Simulation summary

Within hybrid DFT (HSE06), the Mo-Rh-Ni compound Mo2RhNi [P4/mmm, tetragonal] is found to have a mean density of states in a window of roughly ±0.2 eV centred on EF of 0.616 states/eV per atom, an average electron speed at the Fermi level of 5.153 10⁵ m/s, a VRH shear modulus G of 135.7 GPa, a Young's modulus (Voigt–Reuss–Hill average) of 350.7 GPa, a C11 of 554.3 GPa and a C12 of 106.0 GPa.

the In-La-Au-Zn compound InLaAu2Zn2 [C2/m, monoclinic] was studied in DFT (r2SCAN), where its average volume per atom equals 21.0 Å3/atom.

Within MACE-MPA-0 (machine-learned potential), Fe2TeSeS2 [Pm] (+2% biaxial strain in the (100) plane) is found to have an average volume per atom of 16.6 Å3/atom.

beryllium zinc selenide (BeZn3Se4) [P-43m, cubic] (+1.5% uniaxial strain along [001]) was studied in hybrid DFT (HSE06), where its ρ equals 5.005 g/cm³, its average nearest-neighbor distance equals 2.344 Å, its minimum first-shell coordination distance d_min of Se equals 2.273 Å, its maximum distance from Se to its first-shell neighbors equals 2.463 Å and its average strain perpendicular to the loading direction equals -0.510 %.

the W-Ti-Al compound WTi2Al3 [Amm2, orthorhombic] (+1.2% uniaxial strain along [001]) was studied in PET-OMat-S (machine-learned potential), where its average volume per atom equals 15.9 Å3/atom.

the Au-Cu compound Au3Cu [I4/mmm, tetragonal] was studied in vdW-DF, where its C44 equals 34.39 GPa.

manganese palladium platinum oxide (MnPdPtO6) [P-31c, trigonal] (spins ferromagnetic) was studied in hybrid DFT (HSE06), where its calculated energy gap equals 2.40 eV.

Ga3AlN2As2 [Pm] was studied in DFT (r2SCAN), where its ρ equals 5.293 g/cm³, its average nearest-neighbor distance equals 2.051 Å, its length of lattice vector a equals 4.946 Å, its length of lattice vector b equals 3.593 Å, its length of lattice vector c equals 7.310 Å and its ∠(a, c) of the conventional cell equals 90.22 deg.